Simulation summary

PBEsol predicts that the (110) surface plane of intermetallic VNi2Zn (P4/mmm) (9.0 Å thick) has a D(E) averaged from about 0.2 eV below to about 0.2 eV above E_F of 0.762 states/eV per atom.
HSE06 predicts that the (11-20) surface of NaAg2TlSe2 (P-3m1) (4.5 Å film) has a γ_surf of 0.3 J/m^2.
HSE06 predicts that a neutral Si vacancy in Co4ZnSi3 (R3) (32-atom cell, from the pure elements) (remark: doubtful: it includes the strain energy of another functional's geometry) has a defect formation enthalpy ΔH_f of 2.3 eV.
PET-OMat-S (machine-learned potential) gives the neutral point defect V_Sn in intermetallic Y2InSn2 (P4/mbm) (30-atom cell, μ_i = μ_i(pure element)) a defect formation enthalpy ΔH_f of 1.1 eV.